crystal & space group & system & experiment & functional & remark & result \\
\hline
KTl$_2$Br$_3$ & Immm & (0 1 0) facet, 16.4 Å thin film & - & mBEEF & - & EA 2.3 eV \\
Pb$_8$S$_3$SeTe$_4$ & R$\bar{3}$m & neutral Li interstitial, 32-atom cell, chemical potentials of the pure elements & - & LAK & doubtful: it includes the strain energy of another functional's geometry & defect formation enthalpy ΔH$_f$ 0.2 eV \\
Ti$_6$InBi & Amm2 & neutral Ti vacancy defect (site 4 of 4), supercell size: 32 atoms & - & HISS & doubtful: the average over energy may be far from the value at the Fermi level itself, and can even change the other way & DOS within ~0.4 eV of E$_F$ 0.730 states/eV per atom \\
Zr3Cr2N5 & C2/m & (100) surface, 17.5 Å film & - & HSE12s & - & net magnetization 0.6 Bohr magnetons per atom \\
Pb3STeSe & C2/m & - & - & r²SCAN & doubtful & conduction-band effective mass 0.16 m₀ \\
YbRu$_2$Si$_2$ & I4/mmm & neutral Yb vacancy defect, 25-atom cell, chemical potentials of the pure elements & - & MACE-MPA-0 (machine-learned potential) & - & defect formation enthalpy ΔH$_f$ 4.0 eV \\
MoNiCu & P-6m2 & (11-20) surface, 4.1 Å film & - & HISS & - & WF 4.8 eV \\
CaAgAuGeS$_2$Se$_2$ & C2 & - & - & PBEsol & - & conduction-band effective mass 0.29 m₀ \\
V$_2$CdCl$_6$ & C2/m & freestanding sheet, 1 monolayer & - & rVV10 & not the ground state & enthalpy of formation -1.3 eV/atom \\
ScAgSe$_2$ & P$\bar{3}$m1 & (10$\bar{1}$0) facet, 10.0 Å thin film & - & r²SCAN & - & valence band maximum below the vacuum level 5.6 eV \\
Pb3SnS4 & P21/m & neutral Sn vacancy, 32-atom cell & - & r²SCAN & - & average outward displacement of the defect's nearest neighbors 0.052 Å; max. displacement of host atoms 0.518 Å \\
Ta$_4$Rh$_5$In & P4/mmm & (1 1 0) facet, 6.1 Å thin film & - & HSE12s & - & WF 4.4 eV \\
Hf$_2$PdCu$_2$ & P4/mbm & (1 0 0) facet, 6.8 Å thin film & - & vdW-DF-C09 & - & WF 3.5 eV \\
Y5S7 & C2/m & neutral Y vacancy (site 3 of 3), 36-atom cell, S-rich & - & HSE06 & doubtful: it includes the strain energy of another functional's geometry & defect formation enthalpy ΔH$_f$ -2.2 eV \\
Ni5Al & P-62m & - & - & EAM (force field) & - & isotropic shear modulus μ (Hill approximation) 65.39 GPa; Young's modulus E in the Hill approximation 173.4 GPa; C$_{11}$ 274.1 GPa; C$_{12}$ 159.4 GPa; C$_{13}$ 86.51 GPa; C$_{33}$ 288.4 GPa \\
Fe4Al3Si & P4/mmm & In substituting for Al (14-fold site), 1 in 12 & - & TM & doubtful: it includes the strain energy of another functional's geometry & substitutional energy 1.9 eV \\
AgBC$_4$N$_4$ & P$\bar{4}$3m & Cr substitutional on Ag, site fraction 1/4 & - & PBEsol & - & total spin magnetic moment of the cell 5 Bohr magnetons; largest atomic spin magnetic moment 3.172 Bohr magnetons \\
In$_6$Ga$_2$TeSe$_7$ & - & neutral In vacancy defect (site 3 of 6) in a sheet, supercell size: 32 atoms & - & PBEsol & doubtful & total spin magnetic moment of the cell 0.333 Bohr magnetons; largest atomic spin magnetic moment 0.045 Bohr magnetons \\
SrRhZn & - & thin film exposing the (100) face, about 9 Å thick, orientation given in the ordered crystal's axes, with cobalt in place of the outermost rhodium & - & rMS-RPBEl & doubtful & DOS within ~0.2 eV of E$_F$ 0.495 states/eV per atom \\
TaNbMo$_4$P$_6$ & P$\bar{6}$m2 & As substitutional on P (next to 3 Mo and 3 Ta), site fraction 1/18 & - & PET-OMat-S (machine-learned potential) & - & substitutional energy 0.9 eV \\
La3Y2Sn3 & P63/mcm & neutral La-on-Y antisite, 32-atom cell, from the pure elements & - & MACE-MPA-0 (machine-learned potential) & - & defect formation enthalpy ΔH$_f$ 0.1 eV \\
HfZr$_3$GaSi & C2 & - & - & r²SCAN & - & transverse sound velocity v$_t$ of the polycrystalline aggregate 3.233 km s⁻¹; Debye temperature Θ$_D$ from the average sound velocity 395.0 K \\
Pd$_6$Sn$_2$Si & - & thin film exposing the (10$\bar{1}$0) face, about 12 Å thick, orientation given in the ordered crystal's axes, with platinum in place of the outermost palladium & - & HISS+SOC & - & DOS within ~0.2 eV of E$_F$ 0.214 states/eV per atom \\
Ni$_5$Sn & R32 & neutral Sn-on-Ni antisite (next to 10 Ni and 2 Sn), in the nickel-rich limit, using a cell of 24 atoms & - & MACE-MPA-0 (machine-learned potential) & - & defect formation enthalpy ΔH$_f$ 0.5 eV \\
hexagonal Ga$_2$S$_3$ & - & C substitutional on S (site 3 of 3), site fraction 1/18 & undoped Ga2S3 (Cc): band gap 3.2 eV & r2SCAN+rVV10 & - & calculated max. energy gap near E$_F$ 1.837 eV; calculated HOMO-LUMO energy gap ΔE$_{HL}$ 1.837 eV \\
La$_2$Ir$_4$InGa$_3$ & P$\bar{4}$m2 & Tl substitutional on In, site fraction 1/4 & - & r²SCAN & - & DOS within ~0.4 eV of E$_F$ 0.448 states/eV per atom \\
BaZrNb$_2$O$_8$ & P$\bar{3}$m1 & - & - & r²SCAN & - & conduction-band effective mass 0.99 m₀ \\
BaMoF6 & R-3 & - & - & MACE-MPA-0 (machine-learned potential) & - & V/N 25 Å³ per atom \\
HfB$_{12}$ & Fm$\bar{3}$m & - & - & r²SCAN & - & enthalpy of formation -0.2 eV/atom \\
ScIn$_2$N$_3$ & Immm & neutral Sc vacancy defect, 30-atom cell, chemical potentials of the pure elements & - & r²SCAN & - & defect formation enthalpy ΔH$_f$ 9.3 eV \\
Hf$_6$CN & P$\bar{3}$1c & - & - & optB88-vdW & - & DOS within ~0.4 eV of E$_F$ 0.748 states/eV per atom \\
MgLaPt & P4/nmm & (1 0 0) facet, 8.4 Å thin film & - & r²SCAN & - & mean nearest-neighbor separation 2.800 Å; separation of the film's two opposite outermost atomic planes 6.708 Å; shortest nearest-neighbor distance 2.679 Å \\